Simulation summary

Within DFT (r2SCAN), In5Sb2PS3 (Pmm2) is found to have an absorption edge at α = 10 μm⁻¹ of 2.132 eV, a reflectance at 589 nm of 28.98 %, a refractive index at 589 nm of 3.262, an imaginary refractive index (589 nm) of 0.455, a refractive index at 193 nm of 1.337 and an imaginary refractive index (193 nm) of 2.067. Within MVS, KAlSeS (C2) is found to have an absorption edge at α = 10 μm⁻¹ of 5.191 eV, a reflectance at 589 nm of 10.21 %, a refractive index at 589 nm of 1.939, an imaginary refractive index (589 nm) of 0.000, a refractive index at 193 nm of 2.645 and an imaginary refractive index (193 nm) of 1.034. Sb4SiS8 (F-43m) was studied in MN15-L, where its absorption edge at α = 10 μm⁻¹ equals 2.382 eV, its reflectance at 589 nm equals 33.01 %, its refractive index at 589 nm equals 3.691, its imaginary refractive index (589 nm) equals 0.181, its refractive index at 193 nm equals 1.732 and its imaginary refractive index (193 nm) equals 1.994. Within DFT-PBEsol, Be2Si2NAs3 (C2) is found to have an absorption edge at α = 10 μm⁻¹ of 2.131 eV, a reflectance at 589 nm of 38.56 %, a refractive index at 589 nm of 4.231, an imaginary refractive index (589 nm) of 0.429, a refractive index at 193 nm of 1.697 and an imaginary refractive index (193 nm) of 2.637. Cd4ZnHgS6 (Cm) was studied in DFT (r2SCAN), where its absorption edge at α = 10 μm⁻¹ equals 2.847 eV, its imaginary refractive index (589 nm) equals 0.233, its refractive index at 193 nm equals 2.365 and its imaginary refractive index (193 nm) equals 1.771. Within SCAN0, Ga3AlAs3Sb (Cm) is found to have an absorption edge at α = 10 μm⁻¹ of 3.024 eV, a reflectance at 589 nm of 29.41 %, a refractive index at 589 nm of 3.367, an imaginary refractive index (589 nm) of 0.096, a refractive index at 193 nm of 1.851 and an imaginary refractive index (193 nm) of 2.944. Within hybrid DFT (HSE06), Mg8Sn2Se5STe4 (Pm) is found to have an absorption edge at α = 10 μm⁻¹ of 2.318 eV, a reflectance at 589 nm of 33.41 %, a refractive index at 589 nm of 3.735, an imaginary refractive index (589 nm) of 0.114, a refractive index at 193 nm of 2.030 and an imaginary refractive index (193 nm) of 2.158. Within hybrid DFT (HSE06), Ra2Na3AgSi2S8 (P2) (remark: doubtful: the result may have an error that comes from the set-up or the analysis) is found to have an absorption edge at α = 10 μm⁻¹ of 4.394 eV. Within DFT (r2SCAN), Li2GeS3 (Imm2) is found to have an absorption edge at α = 10 μm⁻¹ of 3.863 eV, a reflectance at 589 nm of 16.85 %, a refractive index at 589 nm of 2.390, an imaginary refractive index (589 nm) of 0.067, a refractive index at 193 nm of 2.373 and an imaginary refractive index (193 nm) of 1.557. NaSbS2 (C2/m) was studied in optB88-vdW, where its absorption edge at α = 10 μm⁻¹ equals 2.196 eV, its reflectance at 589 nm equals 38.10 %, its refractive index at 589 nm equals 4.183, its imaginary refractive index (589 nm) equals 0.409, its refractive index at 193 nm equals 0.662 and its imaginary refractive index (193 nm) equals 1.340. Pb2Sn2SeTe3 (Cm) was studied in hybrid DFT (HSE06), where its absorption edge at α = 10 μm⁻¹ equals 1.114 eV, its reflectance at 589 nm equals 68.97 %, its refractive index at 589 nm equals 6.269, its imaginary refractive index (589 nm) equals 5.289, its refractive index at 193 nm equals 1.340 and its imaginary refractive index (193 nm) equals 1.783. Within DFT (r2SCAN), Ag2AlGaSSe3 (P1) is found to have an absorption edge at α = 10 μm⁻¹ of 2.765 eV, a reflectance at 589 nm of 23.44 %, a refractive index at 589 nm of 2.866, an imaginary refractive index (589 nm) of 0.168, a refractive index at 193 nm of 2.347 and an imaginary refractive index (193 nm) of 1.798.